DFT (LDA) run on Sn2Ge2SeTe3, sheet, -0.8% biaxial strain in its plane (remark: doubtful) finished: CBM depth below vacuum = 3.86 eV
DFT-PBEsol run on BiAgCl4, ultrathin sheet, +1% uniaxial strain along a shortest lattice vector finished: CBM depth below vacuum = 4.65 eV
rVV10 run on In4SSe5, ultrathin sheet finished: CBM depth below vacuum = 5.84 eV
DFT-HSE06 run on WSSe, ultrathin sheet (remark: doubtful: the step to a band edge, which was taken from another method's bands, may not hold here) finished: CBM depth below vacuum = 3.04 eV
PBE+D3(BJ)+U run on CdSn5O6, sheet (remark: doubtful) finished: CBM depth below vacuum = 3.25 eV
AM05 run on MgCl2, sheet finished: CBM depth below vacuum = 1.92 eV
PBE+D3 run on InGaTe2, sheet finished: CBM depth below vacuum = 3.95 eV
DFT (LDA) run on HgCdI4, ultrathin sheet finished: CBM depth below vacuum = 4.83 eV
DFT-r2SCAN run on CdMgCl4, ultrathin sheet finished: CBM depth below vacuum = 3.50 eV
DFT-PBE run on SnSSe, ultrathin sheet, +1.6% biaxial strain in its plane (remark: doubtful) finished: CBM depth below vacuum = 5.74 eV
DFT-PBEsol run on BiSrO2F, ultrathin sheet finished: CBM depth below vacuum = 3.36 eV
DFT-r2SCAN run on MgO, sheet finished: CBM depth below vacuum = 1.65 eV